Simulation summary

DFT (PBE) predicts that MgZnTe2 (P3m1) has a volume of 32.0 Å³ per atom.

PET-OMAD-S (machine-learned potential) predicts that In5P2As3 (R3m) (+1.5% biaxial strain in the (11-20) plane) has a volume of 27.6 Å³ per atom.

r2SCAN meta-GGA predicts that MgHg4S5 (I-4) (-3% uniaxial strain along [110]) has a volume of 25.2 Å³ per atom.

MACE-MPA-0 (machine-learned potential) predicts that BaSrZrSnO6 (P4/mmm) has an energy of formation of -2.85 eV per atom.

HSE06 hybrid DFT gives scandium tantalate (ScTaO4) (P2_1/c) (on the lattice of YTaO4) a theoretical band gap of 3.96 eV.

HSE06@PBE gives TaNbO5 (C2/m) (at 3 GPa) a theoretical smallest direct gap of 3.762 eV.

DFT (PBEsol) predicts that BaFe2ZrO6 (R3) has a largest spin moment on one atom of 3.648 μB.

r2SCAN meta-GGA predicts that Sr2HfGeO6 (Fm-3m) has a theoretical smallest direct gap of 5.327 eV.

r2SCAN meta-GGA predicts that Sn3GeO8 (Cmmm) has an elastic Debye temperature of 593.2 K.

revTPSS gives θ-dinickel silicide a density of states within about 0.2 eV of the Fermi level of 0.551 states/eV per atom.

SevenNet-0 (machine-learned potential) gives Mg4NSbI2 (I-4m2) an energy of formation of -0.50 eV per atom.

DFT (PBEsol) predicts that a nanosheet of BO2N (+0.5% uniaxial strain in its plane, at right angles to a shortest lattice vector) has a transverse strain in the plane of 0.001 %.